{"formula": "LaYScAlO6", "sg": "R3", "xc": "LDA (VWN)", "remark": "doubtful", "electron effective mass m* [m₀]": 1.71}
{"formula": "Ga₆AsP₅", "sg": "C222", "xc": "GGA-PBEsol", "remark": "doubtful", "electron effective mass m* [m₀]": 0.39}
{"formula": "CaB2S4", "sg": "Cccm", "xc": "r²SCAN", "electron effective mass m* [m₀]": 0.59}
{"formula": "CsVN₂", "sg": "Fd3̄m", "xc": "r²SCAN", "electron effective mass m* [m₀]": 0.26}
{"formula": "CoTeCl", "sg": "P21/m", "xc": "r²SCAN+rVV10", "remark": "doubtful", "electron effective mass m* [m₀]": 0.67}
{"formula": "ordered AlP₀.₁₂₅As₀.₃₇₅Sb₀.₅", "sg": "C2", "case": "uniaxially strained by +0.75% along [010]", "xc": "optB88-vdW", "electron effective mass m* [m₀]": 0.34}
{"formula": "Y₃ScBi₄O₁₂", "sg": "Pm", "xc": "GGA-PBEsol", "electron effective mass m* [m₀]": 0.90}
{"formula": "ordered W₀.₂₅Mo₀.₇₅Se₂", "sg": "P6̄m2", "case": "(0001) biaxial strain, ε_∥ = -3%, ε_⊥ = 0", "xc": "r²SCAN+D3(BJ)", "electron effective mass m* [m₀]": 0.47}
{"formula": "MgAl2O4 spinel", "sg": "Fd-3m", "case": "-0.5% biaxial strain in the (110) plane", "xc": "TASK", "electron effective mass m* [m₀]": 0.43}
{"formula": "ordered Mg₁.₅Zn₀.₅PbS₂Se", "sg": "P1", "xc": "AM05", "remark": "doubtful: the result may have an error that comes from the set-up or the analysis", "electron effective mass m* [m₀]": 0.46}
{"formula": "K₂YBiS₄", "sg": "P2/m", "xc": "DFT-LDA", "electron effective mass m* [m₀]": 0.41}
{"formula": "MgPb2ZnTe4", "sg": "I-4", "xc": "GGA-PBEsol", "electron effective mass m* [m₀]": 0.43}
{"formula": "gamma-Mg₂GeO₄", "xc": "HLE17", "electron effective mass m* [m₀]": 0.38}
{"formula": "PbSrBiSbO6", "sg": "F-43m", "xc": "MS2", "electron effective mass m* [m₀]": 0.33}
{"formula": "C₈H₈Cl₄", "sg": "P2₁/c", "xc": "r²SCAN+D3(BJ)", "electron effective mass m* [m₀]": 2.38}
{"formula": "TaMoReSe6", "sg": "Cm", "xc": "vdW-DF-C09", "electron effective mass m* [m₀]": 0.99}